DFT results

At the HSEsol level, MoW3 (P4/mmm) shows an average DOS within approximately ±0.4 eV of the Fermi level of 0.350 states/eV per atom.
At the r²SCAN-L level, In4Al2N5As (Cm) shows an average DOS within approximately ±0.4 eV of the Fermi level of 0.067 states/eV per atom.
At the vdW-DF-C09 level, Mg replacing Zn in ZnLaC (C2/m) (1 in 8) shows an average DOS within approximately ±0.4 eV of the Fermi level of 0.676 states/eV per atom.
At the r²SCAN+rVV10 level, NbTiGe (P4/nmm) shows an average DOS within approximately ±0.4 eV of the Fermi level of 0.642 states/eV per atom.
At the r²SCAN+SOC level, neutral interstitial C in TiHfSc14 (Amm2) (32-atom cell) shows an average DOS within approximately ±0.4 eV of the Fermi level of 1.498 states/eV per atom.
According to MS-B86bl, a neutral vacant Ir site (site 2 of 2) in RhIr4Y2B4 (Fmmm) (33-atom cell) has an average DOS within approximately ±0.4 eV of the Fermi level of 0.241 states/eV per atom.
According to SCAN, Au replacing Ag in TlAgO2 (R-3m) (25% Au) has an average DOS within approximately ±0.4 eV of the Fermi level of 0.228 states/eV per atom.
At the DFT-PBEsol level, Br replacing S (site 2 of 3) in Cu3SbS4 (Pmn21) (1 in 16) shows an average DOS within approximately ±0.4 eV of the Fermi level of 0.378 states/eV per atom.
According to DFT-HSE06, Zn replacing Al in Al3Cu3Ni2 (P-62m) (1 in 9) has an average DOS within approximately ±0.4 eV of the Fermi level of 0.254 states/eV per atom.
At the DFT-r2SCAN level, neutral interstitial H in Sn3AuPt4La2 (P-4m2) (30-atom cell) shows an average DOS within approximately ±0.4 eV of the Fermi level of 0.532 states/eV per atom.
According to LAK, a neutral Zr interstitial in Zr2Sn (Pnma) (24-atom cell) has an average DOS within approximately ±0.4 eV of the Fermi level of 0.713 states/eV per atom.
At the DFT-r2SCAN level, NbTa2SiC4 (P3m1) shows an average DOS within approximately ±0.4 eV of the Fermi level of 0.377 states/eV per atom.